amorphous Si3N4 with 4.3 NH2 and 4.3 NH per nm², MoO2Cl2 adsorbed on a full inhibitor layer of benzenethiol (bound by PhSH + NH2* → C6H5S* + NH3; 3.4 per nm²), less one molecule per cell,, 1.16 nm² cell by transition-state theory on rev-vdW-DF2//r2SCAN+rVV10 (remark: not checked against measurements; one patch of a glass that a learned potential made; the slab has a lower form; with estimated vibrations) -> Arrhenius activation energy of molecular desorption (400 °C) 0.90 eV, log10 of the rate constant of molecular desorption in s⁻¹ (250 °C) 8.6, log10 of the rate constant of molecular desorption in s⁻¹ (400 °C) 10.6, log10 of the rate constant of molecular desorption in s⁻¹ (550 °C) 11.8
amorphous SiO2 with 4.1 OH per nm², tricarbonyl(1,3-cyclohexadiene)ruthenium adsorbed on a full inhibitor layer of acetic acid (bound by AcOH + OH* → C2H3O2* + H2O; 3.4 per nm²), less one molecule per cell,, 1.45 nm² cell by transition-state theory on optB88-vdW//r2SCAN+rVV10 (remark: not checked against measurements; one patch of a glass that a learned potential made; the slab has a lower form; with estimated vibrations) -> Arrhenius activation energy of molecular desorption (250 °C) 0.75 eV, log10 of the rate constant of molecular desorption in s⁻¹ (150 °C) 9.1, log10 of the rate constant of molecular desorption in s⁻¹ (250 °C) 10.8, log10 of the rate constant of molecular desorption in s⁻¹ (350 °C) 12.0
bare W(110), p-toluidine adsorbed, 1.13 nm² cell by transition-state theory on optB88-vdW//r2SCAN+rVV10 (remark: not checked against measurements) -> Arrhenius activation energy of molecular desorption (250 °C) 3.02 eV, log10 of the rate constant of molecular desorption in s⁻¹ (150 °C) -15.6, log10 of the rate constant of molecular desorption in s⁻¹ (250 °C) -8.7, log10 of the rate constant of molecular desorption in s⁻¹ (350 °C) -4.1, log10 of the rate constant of molecular desorption in s⁻¹ (450 °C) -0.7
Mo(110) (clean surface), Mo(C6H6)2 adsorbed on a full inhibitor layer of aniline (bound by aniline → C6H6N* + ½ H2; 2.6 per nm²), slab cell with a surface area of 1.54 nm² by transition-state theory on optB88-vdW//r2SCAN+rVV10 (remark: not checked against measurements; a structure isn't fully relaxed; with estimated vibrations) -> Arrhenius activation energy of molecular desorption (250 °C) 0.60 eV, log10 of the rate constant of molecular desorption in s⁻¹ (150 °C) 9.3, log10 of the rate constant of molecular desorption in s⁻¹ (250 °C) 10.7, log10 of the rate constant of molecular desorption in s⁻¹ (350 °C) 11.6
Ru(0001) (clean surface), (cyclopentadienyl)tris(dimethylamido)hafnium adsorbed on a full inhibitor layer of diethyl sulfide (bound by Et2S → C2H5S* + C2H5*; 2.5 per nm²), slab cell with a surface area of 1.57 nm² by transition-state theory on optB88-vdW//r2SCAN+rVV10 (remark: not checked against measurements; with estimated vibrations) -> Arrhenius activation energy of molecular desorption (250 °C) 0.99 eV, log10 of the rate constant of molecular desorption in s⁻¹ (150 °C) 7.3, log10 of the rate constant of molecular desorption in s⁻¹ (250 °C) 9.6, log10 of the rate constant of molecular desorption in s⁻¹ (350 °C) 11.1
amorphous HfO2 with 6.7 OH/nm², HfCl4 adsorbed on a full inhibitor layer of iodoethane (bound by EtI → C2H5* + I*; 1.7 per nm²), slab cell with a surface area of 1.19 nm² by transition-state theory on HSE06-D3(BJ)//r2SCAN+rVV10 (remark: not checked against measurements; one patch of a glass that a learned potential made; with estimated vibrations) -> Arrhenius activation energy of molecular desorption (250 °C) 1.89 eV, log10 of the rate constant of molecular desorption in s⁻¹ (150 °C) -4.3, log10 of the rate constant of molecular desorption in s⁻¹ (250 °C) 0.0, log10 of the rate constant of molecular desorption in s⁻¹ (350 °C) 2.9